| Compound | Symmetry | Functional | Result |
|---|---|---|---|
| Ag4Zn4Ga | I4/mmm | DFT (r2SCAN) | mean Bader charge on silver atoms -0.22 e; mean Bader charge on zinc atoms 0.16 e; mean Bader charge on gallium atoms 0.21 e |
| NaFeF3 | Pnma | r2SCAN+U | mean Bader charge on sodium atoms 0.91 e; mean Bader charge on iron atoms 1.59 e; mean Bader charge on fluorine atoms -0.83 e |
| La2YIr9 | R-3m | DFT (r2SCAN) | mean Bader charge on lanthanum atoms 1.52 e; mean Bader charge on yttrium atoms 1.88 e; mean Bader charge on iridium atoms -0.55 e |
| Rh3Zn2Si | Cmmm | DFT (r2SCAN) | mean Bader charge on rhodium atoms -0.64 e; mean Bader charge on zinc atoms 0.50 e; mean Bader charge on silicon atoms 0.92 e |
| CaRh6SiAs3 | P-6m2 | DFT (r2SCAN) | mean Bader charge on calcium atoms 1.40 e; mean Bader charge on rhodium atoms -0.31 e; mean Bader charge on silicon atoms 0.87 e; mean Bader charge on arsenic atoms -0.13 e |
| ZrGa2Al3 | C2/c | DFT (r2SCAN) | mean Bader charge on zirconium atoms 1.07 e; mean Bader charge on gallium atoms -1.03 e; mean Bader charge on aluminum atoms 0.33 e |
| ScCoIrGa | F-43m | DFT (r2SCAN) | mean Bader charge on scandium atoms 1.54 e; mean Bader charge on cobalt atoms -0.24 e; mean Bader charge on iridium atoms -1.63 e; mean Bader charge on gallium atoms 0.33 e |
| Sr2Pt2GaAl | Ibam | DFT (r2SCAN) | mean Bader charge on strontium atoms 1.33 e; mean Bader charge on platinum atoms -2.41 e; mean Bader charge on gallium atoms 0.38 e; mean Bader charge on aluminum atoms 1.78 e |
| CaPd2Al2 | P4/nmm | DFT (r2SCAN) | mean Bader charge on calcium atoms 1.44 e; mean Bader charge on palladium atoms -2.22 e; mean Bader charge on aluminum atoms 1.51 e |
| Zr6PdGe2 | P-62m | DFT (r2SCAN) | mean Bader charge on zirconium atoms 1.00 e; mean Bader charge on palladium atoms -2.21 e; mean Bader charge on germanium atoms -1.90 e |
| C11H8N2 | Fdd2 | r2SCAN+rVV10 | mean Bader charge on carbon atoms 0.18 e; mean Bader charge on hydrogen atoms 0.09 e; mean Bader charge on nitrogen atoms -1.33 e |
| CaCoFeF6 | P42nm | r2SCAN+U | mean Bader charge on calcium atoms 1.69 e; mean Bader charge on cobalt atoms 1.56 e; mean Bader charge on iron atoms 1.61 e; mean Bader charge on fluorine atoms -0.81 e |
| Cs4Cd3F10 | I4/mmm | DFT (r2SCAN) | mean Bader charge on cesium atoms 0.91 e; mean Bader charge on cadmium atoms 1.49 e; mean Bader charge on fluorine atoms -0.81 e |
| Cu15Zn4In | P4/mmm | DFT (r2SCAN) | mean Bader charge on copper atoms -0.09 e; mean Bader charge on zinc atoms 0.23 e; mean Bader charge on indium atoms 0.37 e |
| SrIn3 | P63/mmc | DFT (r2SCAN) | mean Bader charge on strontium atoms 1.33 e; mean Bader charge on indium atoms -0.44 e |
| C8H8ClNO2 | P21 | r2SCAN+rVV10 | mean Bader charge on carbon atoms 0.33 e; mean Bader charge on hydrogen atoms 0.17 e; mean Bader charge on oxygen atoms -1.20 e; mean Bader charge on nitrogen atoms -1.28 e; mean Bader charge on chlorine atoms -0.26 e |
| KRhNpSe3 | P21/m | r2SCAN+rVV10 | mean Bader charge on potassium atoms 0.81 e; mean Bader charge on rhodium atoms 0.04 e; mean Bader charge on neptunium atoms 1.79 e; mean Bader charge on selenium atoms -0.88 e |
| Sr2YbPaO6 | R-3m | DFT (r2SCAN) | mean Bader charge on strontium atoms 1.65 e; mean Bader charge on ytterbium atoms 2.13 e; mean Bader charge on protactinium atoms 2.89 e; mean Bader charge on oxygen atoms -1.39 e |
| Ag6InSb | P-6m2 | DFT (r2SCAN) | mean Bader charge on silver atoms -0.06 e; mean Bader charge on indium atoms 0.36 e; mean Bader charge on antimony atoms 0.00 e |
| rubidium hexahydroxostannate(IV) (Rb2Sn(OH)6) | R-3 | DFT (r2SCAN) | mean Bader charge on rubidium atoms 0.87 e; mean Bader charge on tin atoms 2.58 e; mean Bader charge on oxygen atoms -1.30 e; mean Bader charge on hydrogen atoms 0.58 e |
| Ni3IrGa | P21/c | DFT (r2SCAN) | mean Bader charge on nickel atoms 0.04 e; mean Bader charge on iridium atoms -0.63 e; mean Bader charge on gallium atoms 0.51 e |
| Nb2Ni3Cu | P63/mmc | DFT (r2SCAN) | mean Bader charge on niobium atoms 0.94 e; mean Bader charge on nickel atoms -0.50 e; mean Bader charge on copper atoms -0.39 e |
| Pd2Au3Bi2 | P-1 | DFT (r2SCAN) | mean Bader charge on palladium atoms -0.21 e; mean Bader charge on gold atoms -0.30 e; mean Bader charge on bismuth atoms 0.66 e |
| Y3Fe2Ir4 | P-1 | DFT (r2SCAN) | mean Bader charge on yttrium atoms 1.65 e; mean Bader charge on iron atoms 0.18 e; mean Bader charge on iridium atoms -1.33 e |